SiH2I2 adsorbed on α-cristobalite SiO2(101) with 4.9 Si-CH3 per nm², coverage 0.61 per nm², intact / rev-vdW-DF2//r2SCAN+rVV10 (remark: not checked against measurements) / ΔE_ads (negative means binding) -0.35 eV